DFT results

[r2SCAN+rVV10] CrSiSe3 (R-3, no. 148): bulk over shear modulus = 1.67, longitudinal sound speed = 3.74 km/s, transverse sound speed = 2.16 km/s, mean sound speed = 2.40 km/s, Debye temperature = 255 K, minimum lattice thermal conductivity = 0.57 W/(m K)
[r²SCAN] potassium magnesium hydride K4Mg3H10 (I4/mmm, no. 139): bulk over shear modulus = 1.22, longitudinal sound speed = 6.15 km/s, transverse sound speed = 3.85 km/s, mean sound speed = 4.24 km/s, Debye temperature = 525 K, minimum lattice thermal conductivity = 1.3 W/(m K)
[r2SCAN+U] manganese chromium oxide Mn5Cr4O12 (P-1, no. 2): bulk over shear modulus = 2.98, longitudinal sound speed = 7.24 km/s, transverse sound speed = 3.49 km/s, mean sound speed = 3.92 km/s, Debye temperature = 527 K, minimum lattice thermal conductivity = 1.6 W/(m K)
[r²SCAN] intermetallic BaMg4Au (Pmma, no. 51) (remark: metallic, and in good metals electrons carry most of the heat): bulk over shear modulus = 1.94, longitudinal sound speed = 3.53 km/s, transverse sound speed = 1.95 km/s, mean sound speed = 2.18 km/s, Debye temperature = 215 K, minimum lattice thermal conductivity = 0.46 W/(m K)